## intermetallic AgCu2Sn in Pmn21, indium replacing tin, substituted fraction x = 1/8
PBEsol results
substitution energy: -0.03 eV

## YTi2Ga4 in I4/mmm, Si substituting for Ga, 1 in 16
LDA results
substitution energy: -0.22 eV

## indium gallium selenide InGa3Se4 in P3m1, bismuth replacing selenium (site 4 of 4), substituted fraction x = 1/16
r2SCAN+D3(BJ) results
substitution energy: 2.29 eV

## mercury titanium nitride HgTiN2 in P3m1, carbon replacing nitrogen (4-fold site), substituted fraction x = 1/18
PBE results
substitution energy: 3.13 eV

## rock-salt ScN in Fm-3m, Si substituting for N, 1 in 16
PBE results
substitution energy: 6.81 eV

## CuPt-ordered InGaAs2 in R3m, Hg substituting for In, 1 in 7
MACE-MPA-0+D3(BJ) (machine-learned potential) results
substitution energy: 0.73 eV

## platinum palladium silicide PtPdSi in I-4m2, cobalt replacing platinum, substituted fraction x = 1/8
PBEsol results
remark: doubtful
substitution energy: 0.84 eV

## In4Se3S in P3m1, I substituting for Se (site 1 of 3), 1 in 12
PBE+D3(BJ) results
substitution energy: 0.83 eV

## zirconium tantalum niobium nitride Zr2TaNb5N5 in Pmm2, antimony replacing niobium (site 4 of 5), substituted fraction x = 1/10
PBEsol results
substitution energy: 4.33 eV

## Mo2Se3Te in P3m1, N substituting for Se (site 3 of 3), under -1.5% of biaxial strain in the (0001) plane, 1 in 12
r2SCAN+D3(BJ) results
remark: doubtful: it includes the strain energy of another functional's geometry
substitution energy: 1.15 eV

## PtSeTe in P-3m1, Fe substituting for Pt (next to 6 Te), 1 in 8
LDA results
remark: doubtful: it includes the strain energy of another functional's geometry
substitution energy: 0.80 eV

## GeN8Si5 in I-4, boron replacing silicon (site 2 of 2), substituted fraction x = 1/10
r2SCAN results
remark: doubtful: it includes the strain energy of another functional's geometry
substitution energy: 2.92 eV

## strontium zinc antimonide SrZn2Sb2 in P-3m1, gold replacing zinc, substituted fraction x = 1/12
PBE results
substitution energy: 0.14 eV

## VMoN2 in P-3m1, W substituting for Mo (site 2 of 2), 1 in 8
AM05 results
remark: doubtful: it includes the strain energy of another functional's geometry
substitution energy: 0.28 eV

## GaAlN2 in Pm, O substituting for N (site 6 of 6), 1 in 12
PBEsol results
substitution energy: -1.11 eV

## face-centered cubic Au, substitutional cobalt, substituted fraction x = 1/27
PBE results
substitution energy: 0.92 eV

## Ga2PAs in P3m1, Sn substituting for P, 1 in 9
PBE results
remark: doubtful
substitution energy: 1.77 eV

## cesium platinum hydride Cs2PtH6 in Fm-3m, chromium replacing platinum, substituted fraction x = 1/4
PBE results
remark: doubtful: it includes the strain energy of another functional's geometry
substitution energy: 4.49 eV

## Ge3N8Si3 in R3, carbon replacing nitrogen (next to 3 Si), substituted fraction x = 1/16
SevenNet-0 (machine-learned potential) results
substitution energy: 2.98 eV

## yttrium scandium nitride YSc2N3 in P-3m1, hafnium replacing scandium, substituted fraction x = 1/8
PET-OMat-S (machine-learned potential) results
substitution energy: -0.65 eV

## intermetallic TiNbCuAl5 in P4/mmm, tantalum replacing niobium, substituted fraction x = 1/4
LDA results
remark: doubtful: it includes the strain energy of another functional's geometry
substitution energy: 0.31 eV

## S2Se2SnTi in P2/m, aluminum replacing tin, substituted fraction x = 1/4
PBE+D3(BJ) results
substitution energy: -1.08 eV

## silver copper indium telluride AgCuIn2Te4 in I-4, germanium replacing indium (site 1 of 2), substituted fraction x = 1/8
PBE results
substitution energy: 1.05 eV

## SnSi2Ge3 in P3m1, Ga substituting for Sn, 1 in 4
PET-OMat-S (machine-learned potential) results
substitution energy: -0.15 eV